First-principles data

Compound	Method	Remark	Activation energy from the adsorbed reactant [eV]
BO* dissociation to B* and O* on the Mo(111) surface	optB88-vdW//rev-vdW-DF2	the same calculation in rev-vdW-DF2 missed its lab check	0.92
CH2C(CH)CH2(a) → CH2C(C)CH2(a) + H(a) on the Ru(10-11) facet	rev-vdW-DF2	this method missed its lab check	0.26
reaction Rh(C2H4)(Cp)* → Rh(Cp)* + C2H4* on Rh(211)	RPBE//rev-vdW-DF2	-	0.34